Computed values

1. Ba2Br2HgOS (Cm): GGA-PBEsol bulk modulus 26 GPa
2. Cl7RbSc2 (Cmmm): r2SCAN+D3(BJ)-ATM volume 26 Å³/atom
3. Cu2NiSe2SiTe2 (C2): PET-OMat-S (machine-learned potential) energy of formation -0.2 eV/atom
4. CsGdO2 (P6_3/mmc): WC net moment 1.8 μB/atom